DFT results

With GGA-PBEsol, we obtain for ordered W0.5Mo0.5Te2 (space group #164) a conduction-band effective mass of 0.48 m_e.
Calculations on AlGaIn2P4 (space group #8) (at the lattice parameters of In2GaAlAs4) with r²SCAN+D3(BJ) yield a conduction-band effective mass of 0.09 m_e.
Calculations on Cd3H4O5 (space group #164) with rev-vdW-DF2 yield a conduction-band effective mass of 0.25 m_e.
Calculations on alpha-calcium dihydride with GGA-PBE (remark: doubtful: the result may have an error that comes from the set-up or the analysis) yield a conduction-band effective mass of 0.77 m_e.
Calculations on AlAsS2Se2 (space group #81) (ε = +2% along [110], all other strain components zero) with PBE+D3(BJ) (remark: doubtful: the differences between the cells may be largely numerical noise or rounding) yield a conduction-band effective mass of 0.79 m_e.
With vdW-DF-cx, we obtain for AsCa3Sb (space group #25) (biaxially strained by -1% in the (001) plane) (remark: doubtful) a conduction-band effective mass of 0.90 m_e.
Calculations on ordered Hf0.25Zr0.75O2 (space group #12) (at p = 16 GPa) with DFT-LDA yield a conduction-band effective mass of 0.68 m_e.
With optB88-vdW, we obtain for ordered Sc0.5In0.5N (space group #123) (ε_[001] = -1.5%, uniaxial) (remark: doubtful: the gap is so narrow that the bands may be inverted) a conduction-band effective mass of 0.08 m_e.
With GGA-PBEsol, we obtain for alpha-quartz germanium(IV) oxide a conduction-band effective mass of 0.40 m_e.
With r²SCAN, we obtain for K4P2Zn (space group #20) a conduction-band effective mass of 0.28 m_e.
With PBE+D3(BJ), we obtain for SiCO4 (space group Cmmm) a conduction-band effective mass of 0.48 m_e.
Calculations on PbBPF10 (space group P-62m) with GGA-PBEsol yield a conduction-band effective mass of 1.19 m_e.
With WC, we obtain for a free-standing 2D crystal of Bi2PbSe4 (uniaxial strain of +3% in the sheet plane, transverse to the shortest primitive vector, no Poisson relaxation) a conduction-band effective mass of 0.11 m_e.
With r²SCAN, we obtain for manganese silicon nitride (space group #33) a conduction-band effective mass of 2.78 m_e.
With r²SCAN, we obtain for scandium oxysulphide (space group #139) a conduction-band effective mass of 5.00 m_e.
Calculations on AlGaInP3 (space group #156) with DFT-LDA yield a conduction-band effective mass of 0.19 m_e.
Calculations on Mg2CdZn2O5 (space group R3m) (+1% uniaxial strain along [11-20]) with DFT-LDA yield a conduction-band effective mass of 0.21 m_e.
Calculations on LaYAl2O6 (space group I-42m) (-0.5% biaxial strain in the (001) plane) with AM05 yield a conduction-band effective mass of 0.60 m_e.
With WC, we obtain for cubic perovskite strontium zirconium trioxide a conduction-band effective mass of 0.48 m_e.
With LAK, we obtain for ClIInNa (space group #123) a conduction-band effective mass of 0.22 m_e.
With GGA-PBE, we obtain for Ga2AlSbAs2 (space group Imm2) (remark: doubtful: the gap is so narrow that the bands may be inverted) a conduction-band effective mass of 0.02 m_e.
With GGA-PBEsol, we obtain for GaInMgO4 (space group #160) (ε_[0001] = -0.5%, uniaxial) a conduction-band effective mass of 0.24 m_e.
With mBJ, we obtain for caustic soda (space group #160) ([0001], [11-20] shear strain component = +1.5%) a conduction-band effective mass of 0.60 m_e.
Calculations on S6Sn2Zr (space group #12) with DFT-LDA yield a conduction-band effective mass of 0.70 m_e.